DFT results

r²SCAN predicts that YbAg2Sn (space group Fm-3m) has a nearest neighbours (Ag–Sn) of 3.02 Å and a nearest neighbours (Yb–Ag) of 3.02 Å.
r2SCAN+rVV10 predicts that Pu₃I₇Br (space group P3m1) has a nearest neighbours (Pu–Br) of 2.99 Å and a nearest neighbours (Pu–I) of 3.11 Å.
r²SCAN gives Sr3Au2In3 (space group Cmcm) a nearest neighbours (Au–In) of 2.82 Å, a nearest neighbours (Sr–Au) of 3.28 Å and a nearest neighbours (Sr–In) of 3.35 Å.
r²SCAN predicts that K₂BaNb₂O₇ (space group I4/mmm) has a nearest neighbours (Nb–O) of 1.83 Å, a nearest neighbours (K–O) of 2.73 Å and a nearest neighbours (Ba–O) of 2.85 Å.
r²SCAN gives Pr₂Fe₁₇N₃ (space group R-3m) a nearest neighbours (Fe–N) of 1.92 Å, a nearest neighbours (Fe–Fe) of 2.38 Å and a nearest neighbours (Pr–N) of 2.55 Å.
r²SCAN gives Sc₃Hf₂Co₂ (space group C2/m) a nearest neighbours (Hf–Co) of 2.51 Å and a nearest neighbours (Sc–Co) of 2.64 Å.
r²SCAN gives LiVO2Cl2 (space group P21) a nearest neighbours (V–O) of 1.58 Å, a nearest neighbours (Li–O) of 1.99 Å and a nearest neighbours (V–Cl) of 2.32 Å.
r2SCAN+U gives BaCr(PO₄)₂ (space group P-3) a nearest neighbours (P–O) of 1.52 Å, a nearest neighbours (Cr–O) of 1.90 Å and a nearest neighbours (Ba–O) of 2.87 Å.
r²SCAN predicts that Ba₄Al₃TiO₄(PO₄)₄F₄ (space group P-1) has a nearest neighbours (P–O) of 1.52 Å, a nearest neighbours (Al–F) of 1.80 Å, a nearest neighbours (Al–O) of 1.86 Å, a nearest neighbours (Ti–O) of 1.89 Å and a nearest neighbours (Ba–F) of 2.67 Å.
r2SCAN+rVV10 gives Rb₃Sc₂NpS₆ (space group C2/m) a nearest neighbours (Sc–S) of 2.63 Å, a nearest neighbours (Np–S) of 2.79 Å and a nearest neighbours (Rb–S) of 3.20 Å.
r²SCAN predicts that Co₃PtAl₄ (space group P4/mmm) has a nearest neighbours (Co–Al) of 2.44 Å and a nearest neighbours (Pt–Al) of 2.64 Å.
r2SCAN+rVV10 gives Rb3PuCl7 (space group Cm) a nearest neighbours (Pu–Cl) of 2.64 Å and a nearest neighbours (Rb–Cl) of 3.14 Å.